Within r²SCAN+rVV10, the Wulff shape of rock salt (Fm-3m) MgO (with water at a chemical potential of -1.0 eV from a free molecule's energy at 0 K, built from the faces (100), (110), (210)) (remark: not checked against measurements) is found to have an area share of the (100) faces of 0.0 %, an area share of the (110) faces of 74 % and an area share of the (210) faces of 26 %.